DFT results

Formula	Symmetry	Method	Remark	Result
Cs2Tb2NpSe6	C2/m	r2SCAN+rVV10	4f levels left out	formation energy with spin-orbit coupling -1.931 eV/atom
K2Dy2NpSe6	C2/m	r2SCAN+rVV10	4f levels left out	formation energy with spin-orbit coupling -1.917 eV/atom
Ba2PtIrO6	C2/m	r²SCAN	-	formation energy with spin-orbit coupling -1.741 eV/atom
Ho6NpO12	R-3	r²SCAN	-	formation energy with spin-orbit coupling -3.851 eV/atom
Ga3Pu(BO3)4	C2	r²SCAN	-	formation energy with spin-orbit coupling -2.530 eV/atom
SmNpN2Te	P21/m	r²SCAN	4f levels left out	formation energy with spin-orbit coupling -1.683 eV/atom
PuCm6O12	R-3	r²SCAN	-	formation energy with spin-orbit coupling -3.439 eV/atom; states at Fermi level with spin-orbit coupling 0.42 per eV per atom
Pt7Ag3	Amm2	r²SCAN	-	formation energy with spin-orbit coupling 0.032 eV/atom
Pm2NpN4	Pbam	r²SCAN	4f levels left out	formation energy with spin-orbit coupling -1.669 eV/atom
TbNpPo4	Imm2	r2SCAN+rVV10	4f levels left out	formation energy with spin-orbit coupling -0.897 eV/atom
CePt2Ge2	P4/nmm	r²SCAN	-	formation energy with spin-orbit coupling -0.977 eV/atom; states at Fermi level with spin-orbit coupling 0.58 per eV per atom
ErAgUS4	Imma	r2SCAN+rVV10	-	formation energy with spin-orbit coupling -1.633 eV/atom; states at Fermi level with spin-orbit coupling 0.12 per eV per atom